compound	symmetry	case	theory	result
Hf₃BN₂	Immm	-	DFT (r2SCAN)	density 12.88 g cm⁻³; E_compound − E_competing phases 10 meV/atom; cohesive energy per atom 7.38 eV/atom; DOS at the Fermi level 0.21 per eV per atom
Ag₂ZnSiTe₄	I4̄	temperature: 300, mass of: Ag, mass: 53.0	Boltzmann equation in r²SCAN+rVV10, with Ag's mass set to 53	relative coherence contribution to the lattice thermal conductivity at room temperature (BTE, r2SCAN, one element's mass changed) 6.66 %; Γ_4ph/Γ_total of heat-carrying phonons at room temperature (r2SCAN, BTE, mass of one element changed) 27.5 %; κ-weighted median phonon MFP at room temperature with mass substitution on one element (Boltzmann transport, r2SCAN meta-GGA) 26.7 nm; κ_L along a at room temperature (BTE, r2SCAN, one element's mass modified) 1.55 W/(m K); b-axis lattice thermal conductivity at room temperature (BTE, r2SCAN) with the atomic mass of one element changed 1.55 W/(m K); c-axis lattice thermal conductivity at room temperature from the Boltzmann transport equation in r2SCAN with the atomic mass of one element altered 1.47 W/(m K)